InGaZnO4 in P2/m, Al on Ga's site next to Sn on Ga's site, Ga and Zn ordered in rows, charge +1 | DFT-r2SCAN | Bader charge of Zn (one atom 4.4 Å from the defect's centre) 1.33 e | Bader charge of Ga (one atom 4.9 Å from the defect's centre) 1.93 e
wurtzite OZn in No. 186, $\mathrm{As_{Zn}}$, charge +3, atom: Zn with 4 O at 1.92 to 2.24 Å, 3.4 Å from the defect | DFT-r2SCAN | Bader charge of Zn (ground state) 1.28 e | change in the Bader charge of Zn (from the perfect crystal) 0.01 e